DFT results

compound; space group; theory; electronic dielectric permittivity εel (r2SCAN meta-GGA)
BeSiP2; I-42d; r²SCAN; 8.67